First-principles data

At the HSE level, the CaIrGa<sub>3</sub>(100) surface (space group I4mm) (8.4 Å thick) shows a calculated band gap of 0.00 eV. At the GGA-PBEsol level, As on the Sb site (next to 2 Ga and 2 In) in InGa<sub>4</sub>P<sub>2</sub>Sb<sub>3</sub> (space group Cm) (1 in every 9 substituted) shows a DOS within ~0.4 eV of E<sub>F</sub> of 0.041 states/eV per atom. According to OFR2, MoCoGe (space group Pnma) has a DOS within ~0.4 eV of E<sub>F</sub> of 0.889 states/eV per atom. At the HSE level, a neutral Al vacancy in Sc3InAl2N6 (space group P2/m) (24-atom cell, from the pure elements) (remark: doubtful: it includes the strain energy of another functional's geometry) shows an E<sub>form</sub> of 6.09 eV. According to rev-vdW-DF2, Sr<sub>2</sub>NiPt<sub>5</sub>Ga<sub>8</sub> (space group I4/mmm) (short dopant–dopant distance) (remark: doubtful: it includes the strain energy of another functional's geometry) has a pair association energy (negative favors association) of 0.212 eV. According to vdW-DF3-opt1, MgCdSSe (space group P4/mmm) has a DOS within ~0.2 eV of E<sub>F</sub> of 0.109 states/eV per atom. According to GGA-PBEsol, the CoCu(11-20) surface (space group R-3m) (3.7 Å thick) has a WF of 4.46 eV. At the GGA-PBEsol level, a (100) film of SrPdAuAs2 (about 9 Å thick (on the ordered crystal's own axes), with Ag for the outermost Au) shows a WF of 4.06 eV. At the HSE level, Pt substituting for Mo in MoO3-II (space group P21/m) (12.5% Pt) shows a calculated largest energy gap near the Fermi level of 1.395 eV, a calculated gap between the highest occupied and lowest unoccupied levels of 1.395 eV, a M<sub>tot</sub> per cell of 2 Bohr magnetons and a maximum spin magnetic moment on a single atom of 1.006 Bohr magnetons. In the lab, undoped MoO3 (Pnma) shows a band gap of 2.9 eV. At the r²SCAN level, a neutral Hf vacancy (11-fold site) in Hf<sub>6</sub>GaBi<sub>2</sub> (space group P-62m) (supercell of 27 atoms) shows an average outward relaxation of the first-neighbor shell around the defect of -0.039 Å and a maximum change in position of a host atom of 0.123 Å. According to r²SCAN, the (100) surface of HgGeSe (space group Pmn21) (11.6 Å film) has a calculated band gap of 0.87 eV. According to HSE, Mo2As3 (space group P21/m) (remark: doubtful: it includes the strain energy of another functional's geometry) has a formation energy of -0.27 eV per atom. According to GGA-PBEsol, the PtNi<sub>3</sub>(11-20) surface (space group R-3m) (6.5 Å thick) has a magnetization M of 0.64 μ_B/atom. At the HSE level, a (010) slab of tellurium (Te) (space group P2<sub>1</sub>2<sub>1</sub>2<sub>1</sub>) (17.0 Å thick) shows an electron affinity (EA) of 4.22 eV. When Te (hexagonal, P3121) is measured, the electron affinity is 4.44 eV. At the MACE-MPA-0 (machine-learned potential) level, NiPtCu<sub>12</sub> (space group P-1) shows a formation energy of -0.03 eV per atom. According to HSE, the Co_Ir defect in cubic Bi1 Ir1 Ti6 (space group Pm-3) (on 1 of 4 sublattice sites) has a DOS within ~0.4 eV of E<sub>F</sub> of 0.588 states/eV per atom. At the r²SCAN+D3(BJ) level, a neutral Nb-on-Mo antisite (next to 3 C and 3 N) in NbMo3C2N2 (space group P-6m2) (32-atom cell) shows a DOS within ~0.4 eV of E<sub>F</sub> of 0.251 states/eV per atom. At the HSE level, Zn on the Al site (9-fold site) in LaIrAl<sub>6</sub> (space group P4/mmm) (1 in every 24 substituted) shows a substitution energy of 0.66 eV. According to r²SCAN+rVV10, a neutral Pt vacancy (next to 2 Co, 8 Pt and 2 Sn) in CoPt<sub>6</sub>Sn (space group P4/mmm) (supercell of 32 atoms) has a DOS within ~0.4 eV of E<sub>F</sub> of 0.658 states/eV per atom, a spin polarization near the Fermi level of -1.20 % and a maximum spin magnetic moment on a single atom of 2.431 Bohr magnetons. According to r²SCAN+SOC, the CaIr<sub>2</sub>B<sub>2</sub>(010) surface (space group Fddd) (6.9 Å thick) has a calculated band gap of 0.00 eV. According to HSE, Zr substituting for Ti in Ti3Ir2Sn3 (space group P-62m) (1 in 9) has a DOS within ~0.4 eV of E<sub>F</sub> of 0.528 states/eV per atom. According to AM05, Br on the Te site (next to 4 Hg) in ordered Cd<sub>0.2</sub>Hg<sub>0.8</sub>Te (space group I-4) (6.67% Br doping) has a calculated gap between the highest occupied and lowest unoccupied levels of 0.000 eV. According to PET-MAD-S 1.6 (machine-learned potential), YZr3C2S2 (space group P3m1) has a VRH shear modulus G of 100.6 GPa, an E<sub>Hill</sub> of 242.8 GPa, a c<sub>11</sub> of 254.8 GPa, a c<sub>12</sub> of 65.31 GPa, a c<sub>13</sub> of 80.40 GPa and a c<sub>33</sub> of 280.4 GPa. According to r²SCAN+rVV10, the Co<sub>2</sub>AgCu(11-20) surface (space group R3m) (7.8 Å thick) has a magnetization M of 0.96 μ_B/atom.